DFT results

At the WC level, Cl substituting for O (site 1 of 3) in a sheet of SnI2O6F2 (1 in 18) (remark: doubtful) shows an electron affinity of 5.53 eV.
According to PBEsol, the (010) surface of HfZr3N2 (space group Amm2) (15.2 Å film) has a D(E) averaged from about 0.2 eV below to about 0.2 eV above EF of 0.653 states/eV per atom.
At the r²SCAN level, a neutral Zn-on-Hf antisite (site 1 of 2) in Hf4ZnInC2 (space group P-6m2) (32-atom cell, from the pure elements) shows a formation enthalpy of 3.36 eV.
At the r2SCAN+D3(BJ)-ATM level, the (110) surface of CaSnO3 (space group Cmcm) (9.0 Å film) shows an electron affinity of 3.77 eV.
According to r2SCAN+rVV10, Ni5Ge (space group C2/m, #12) (remark: doubtful: it includes the strain energy of another functional's geometry) has a formation energy of -0.13 eV per atom.
At the mBEEF level, Sc_Nb (6-fold site) in Nb3B2 (space group P4/mbm, #127) (1 of 18 replaced) (remark: doubtful: it includes the strain energy of another functional's geometry) shows a substitution energy E_sub of 1.15 eV.
At the SevenNet-0 (machine-learned potential) level, Ba2Cu2SO3 (space group Fmmm, #69) (remark: doubtful: the cell and its end members may not have kept one structure) shows a ΔE_mix vs. P4/mmm BaCuO2 and P4/mmm BaCuS2 of 82.73 meV/atom.
According to PBEsol, Ni_Rh (site 2 of 5) in MoFeRh14 (space group P4/mmm, #123) (1 of 28 replaced) has a D(E) averaged from about 0.4 eV below to about 0.4 eV above EF of 1.193 states/eV per atom, a degree of spin polarisation around EF of 1.62 %, a total spin magnetic moment of the cell of 6.622 μB and a maximum local spin moment of 2.873 μB.
At the HISS level, VAu15Cu16 (space group I4/mmm, #139) shows a D(E) averaged from about 0.4 eV below to about 0.4 eV above EF of 0.224 states/eV per atom, a degree of spin polarisation around EF of 0.15 % and a maximum local spin moment of 2.608 μB.
According to r2SCAN+D3(BJ)-ATM, Si_Sb in Zr5GeSb3 (space group P6_3/mcm, #193) (1 of 12 replaced) has a D(E) averaged from about 0.4 eV below to about 0.4 eV above EF of 0.432 states/eV per atom.
At the HISS level, a (110) slab of NiTeO4 (space group Imma, #74) (t_film = 6.4 Å) (remark: not the ground state; doubtful: it includes the strain energy of another functional's geometry) shows a γ_surf of 1.60 J m⁻².
According to SevenNet-0 (machine-learned potential), a (11-20) slab of InAl3N4 (space group R3m, #160) (t_film = 6.4 Å) has a γ_surf of 1.55 J m⁻².
At the SevenNet-l3i5 (machine-learned potential) level, MoRuIrO6 (space group P3m1, #156) shows a compression modulus of 301 GPa.
According to optB88-vdW, Zr_i^0 in Zr4GaSnN2 (space group P-6m2, #187) (calculated in a cell of 32 atoms) has a D(E) averaged from about 0.4 eV below to about 0.4 eV above EF of 0.483 states/eV per atom.
At the HSE06 level, the (101) surface of Rb2PdI6 (space group I4/m) (19.0 Å film) shows a valence band maximum below the vacuum level of 6.12 eV.
According to PET-OMat-S (machine-learned potential), a (11-20) slab of Ni2AgIn2 (space group P3m1, #156) (t_film = 6.4 Å) has a γ_surf of 0.94 J m⁻².
According to HSE06, a (11-20) slab of LaZnPS (space group R-3m, #166) (t_film = 6.5 Å) has an electron affinity of 2.66 eV.
According to HSE06, the (10-10) surface of Ca3NiAl3Si2 (space group P-62m) (5.9 Å film) has a computed Eg of 0.00 eV.
At the PET-OMat-S+D3(BJ) (machine-learned potential) level, In3Ga5Al2As2Sb8 (space group Pm, #6) shows a compression modulus of 49 GPa.
According to r²SCAN, a neutral Sn vacancy (site 3 of 3) in Sn3Ge5 (space group Cm) (32-atom cell) has an average outward displacement of the defect's nearest neighbors of -0.179 Å and a maximum change in position of a host atom of 0.607 Å.
According to HSEsol, a (10-10) slab of GdAgSi (space group P-62m, #189) (t_film = 12.1 Å) has a computed Eg of 0.00 eV.
At the PBEsol+DMFT level, the (001) surface of WCr (space group Imma) (8.5 Å film) shows a largest persistent d-electron local moment in the paramagnet of 0.360 μB, a largest instantaneous d-shell moment m_inst of 2.017 μB and a quasiparticle mass enhancement of 1.225.
According to r²SCAN, a neutral S vacancy (site 1 of 3) in Cd2Zn2S3Te (space group Pm) (32-atom cell) has an average outward displacement of the defect's nearest neighbors of 0.016 Å and a maximum change in position of a host atom of 0.740 Å.
According to r2SCAN+D3(BJ)-ATM, F_O in LaLuCu2O2Se2 (space group P4mm, #99) (1 of 8 replaced) has a substitution energy E_sub of 1.02 eV.